Formula & Space group & System & Method & Vibrational energy ħω of Br in the fixed host (lowest of three modes) [meV] & Vibrational energy ħω of Br in the fixed host (middle of three modes) [meV] & Vibrational energy ħω of Br in the fixed host (highest of three modes) [meV] \\
\hline
TiAlN2 & I41/amd & Br trapped at a vacancy of N, Br next to 3 Al and 3 Ti and 10 N & DFT (r2SCAN) & 28 & 33 & 38 \\
trinickel silicide (Ni$_3$Si) & Pm$\bar{3}$m & interstitial Br (Br$_\text{i}$) diffusion, Br substituting for Si and displacing it when at rest, top saddle along the 3D diffusion path, Br bonded to 6 Ni and 1 Si, host Ni shifted off ideal lattice positions & DFT (r2SCAN) & 20 & 32 & 41 \\
nickel (Ni) & Fm$\bar{3}$m & Br–vacancy complex, FM, Br coordinated by 12 Ni & RPBE & 10 & 10 & 10 \\